DFT results

## Al3AgNiPt (space group P3m1)
DFT-PBEsol results
formation energy: -0.44 eV per atom

## PbNb4Ta4 (space group Imm2)
r²SCAN+rVV10 results
formation energy: 0.05 eV per atom

## Ge2SnF8 (space group C2/m)
r²SCAN+rVV10+SOC results
formation energy: -2.43 eV per atom

## Sn4CuAu2 (space group C2/m)
DFT-PBEsol results
formation energy: -0.15 eV per atom

## BiSnNi (space group R-3m)
DFT (r2SCAN) results
formation energy: -0.04 eV per atom

## Y3Ru2Zn (space group P4/mmm)
r²SCAN+SOC results
remark: doubtful: it includes the strain energy of another functional's geometry
formation energy: -0.39 eV per atom

## LiRbCsSb (space group P2_1/m)
revTPSS results
formation energy: -0.49 eV per atom

## CoIrTi4 (space group P4/mmm)
GAM results
remark: doubtful: it includes the strain energy of another functional's geometry
formation energy: -0.38 eV per atom

## VKCl6 (space group F-43m)
DFT (r2SCAN) results
formation energy: -1.46 eV per atom

## IrPd3Ca6Sr4 (space group P1)
DFT (LDA) results
remark: doubtful: it includes the strain energy of another functional's geometry
formation energy: -0.40 eV per atom

## Cu4Ag2Pt (space group R3m)
N12 results
remark: doubtful: it includes the strain energy of another functional's geometry
formation energy: 0.01 eV per atom

## vacancy-ordered double perovskite Cs2SnBr6 (space group Fm-3m)
DFT (LDA) results
formation energy: -1.61 eV per atom

## MnAu2Ga (space group Fm-3m)
DFT-PBEsol results
formation energy: -0.08 eV per atom

## Zr3B4 (space group Immm)
DFT-PBEsol results
formation energy: -0.89 eV per atom

## Al3AgFe2 (space group P4/mmm)
DFT (r2SCAN) results
remark: doubtful: it includes the strain energy of another functional's geometry
formation energy: -0.13 eV per atom

## La3Pt2NiZnSn2 (space group Amm2)
DFT (r2SCAN) results
formation energy: -0.93 eV per atom

## In6Cu7 (space group R-3m)
PET-MAD-S 1.6 (machine-learned potential) results
formation energy: 0.04 eV per atom

## Sc3RhNi2Sn3 (space group P-62m)
hybrid DFT (HSE06) results
remark: doubtful: it includes the strain energy of another functional's geometry
formation energy: -0.83 eV per atom

## Zn2AgMg (space group I-4m2)
PET-OMat-S (machine-learned potential) results
formation energy: -0.11 eV per atom

## Cd2SSe (space group Pmmn)
hybrid DFT (HSE06) results
remark: doubtful: it includes the strain energy of another functional's geometry
formation energy: -0.63 eV per atom

## Mg4SeSTe2 (space group I-4)
PET-OMat-S (machine-learned potential) results
formation energy: -1.09 eV per atom

## Ba12AlZn2 (space group I4/m)
PET-OMAD-S (machine-learned potential) results
formation energy: -0.04 eV per atom

## Nb3TaAs2P2 (space group Cm)
PET-MAD-S 1.6 (machine-learned potential) results
formation energy: -0.92 eV per atom

## BaMg5Al2 (space group Immm)
hybrid DFT (HSE06) results
formation energy: -0.11 eV per atom

## ZrSe2 (zirconium diselenide) (space group P-6m2), 2D slab, 1 monolayer
SevenNet-l3i5 (machine-learned potential) results
remark: doubtful: it includes the strain energy of another functional's geometry
formation energy: -1.24 eV per atom

## Ba2Ca2MnCoN4 (space group Cm)
PET-OMat-S (machine-learned potential) results
formation energy: -0.66 eV per atom

## SnBeSb2 (space group I-42d)
hybrid DFT (HSE06) results
remark: doubtful: it includes the strain energy of another functional's geometry
formation energy: -0.04 eV per atom

## AuAg5Zn6 (space group C2/m)
SG4 results
remark: doubtful: it includes the strain energy of another functional's geometry
formation energy: -0.10 eV per atom

## Li4MgCdCo2N4 (space group Pm)
r²SCAN+rVV10 results
remark: not the ground state
formation energy: -0.26 eV per atom

## Ni5Pt7Co3Mn (space group Imm2)
DFT (r2SCAN) results
formation energy: -0.18 eV per atom

## hexagonal Laves phase V2Zr
hybrid DFT (HSE06) results
remark: doubtful: it includes the strain energy of another functional's geometry
formation energy: 0.09 eV per atom

## NbPd8 (space group I4/mmm)
TM results
remark: doubtful: it includes the strain energy of another functional's geometry
formation energy: -0.29 eV per atom